Ca4PS2Cl in I4/mmm | TPSSh | theoretical direct gap E_g,dir: 2.221 eV
CsCl-type MnPd, (001) biaxial strain, ε = +1.2% | WC (remark: not the ground state; doubtful) | total energy per atom referenced to zero strain: -2.476 meV/atom
Al3As6In4P in R3m, #160 | SevenNet-0 (machine-learned potential) | elastic tensor component C44: 18.49 GPa | Poisson's ratio (Voigt–Reuss–Hill average): 0.322 | hardness (Vickers, empirical estimate): 3.262 GPa | v_L (polycrystal): 4.242 km/s | S-wave velocity of the polycrystalline material: 2.172 km/s | elastic-constant Debye temperature T_D: 243.2 K
AsBaHfO8P in Cm, #8, +2.4% equibiaxial strain in (100), other strain components zero | mBJ | theoretical band-gap energy: 6.22 eV
CoRh7 in Fm-3m, #225 | PET-OMat-S (machine-learned potential) (remark: not the ground state; without LO-TO splitting) | highest optical phonon frequency at Γ: 246 1/cm
Ba6Sr5CaMg4 in C2/m, +1% biaxial strain in the (010) plane | DFT-PBEsol | mean atomic volume: 46.2 Å3/atom
CHfN3V3 in P4/mmm, #123 | rVV10 (remark: doubtful) | mean atomic volume: 10.0 Å3/atom
C5H5FAtN in P21/m | r2SCAN+D4 | formation energy: -0.27 eV per atom
PtPd2NiGe4 in Pm | DFT-r2SCAN | minimum first-shell distance around Ge: 2.413 Å | longest Ge–X distance (X = first-shell neighbor): 2.881 Å
Ni2GeO4 in Fd-3m | DFT-r2SCAN | mean atomic volume: 9.9 Å3/atom
RePt3 in P63/mmc | DFT-HSE06 | lowest zone-center optical phonon frequency (negative if imaginary): 70.79 1/cm
Ir3Sc2Sn2 in R3m, #160 | r2SCAN+SOC (remark: doubtful: it includes the strain energy of another functional's geometry) | formation energy: -0.83 eV per atom